[HSE06 on r2SCAN geometries] a-InGaZnO₄, Zn atom (bonded to 4 O; 3.78 Å from the defect) at interstitial H (charge -1; as a hydroxyl; nearest metals Ga at 2.4 Å, In at 2.6 Å, Ga at 2.7 Å, Zn at 2.8 Å and In at 3.3 Å) (remark: such values missed their lab check; a learned potential made the glass; it may ionize in a larger cell; metals trap two of the electrons, and in HSE06 such forms are almost never as stable as charge +1): quadrupole coupling C_Q of ⁶⁷Zn = 29.0 MHz